Relaxed structures from a DFT study of the gas-phase abstraction SiH(N(CH3)2)3 + Br → Si(N(CH3)2)3 + HBr

They can include metastable forms and fragments. Learned potentials proposed many of the starting structures.

The reactants' complex (1 Br, 6 C, 19 H, 3 N and 1 Si atoms, doublet), relaxed in ωB97X-D3(BJ):
30
pbc="F F F"
C -0.674 -2.209 0.696
H 0.414 -2.255 0.556
H -1.144 -2.7 -0.18
H -0.924 -2.818 1.585
N -1.118 -0.843 0.861
C -2.557 -0.718 1.014
H -2.834 0.333 1.189
H -3.105 -1.066 0.116
H -2.914 -1.308 1.878
Si -0.246 0.573 0.435
H -0.621 1.657 1.363
N 1.47 0.19 0.701
C 1.871 -0.21 2.044
H 1.264 0.327 2.786
H 2.928 0.045 2.212
H 1.732 -1.296 2.19
C 2.291 -0.358 -0.368
H 1.98 0.074 -1.328
H 2.198 -1.459 -0.419
H 3.348 -0.103 -0.199
N -0.558 1.059 -1.166
C -0.466 2.438 -1.612
H -0.388 3.114 -0.749
H -1.364 2.714 -2.195
H 0.424 2.611 -2.244
C -0.772 0.102 -2.233
H -0.879 -0.914 -1.824
H 0.065 0.093 -2.959
H -1.694 0.337 -2.796
Br 2.277 2.593 0.65
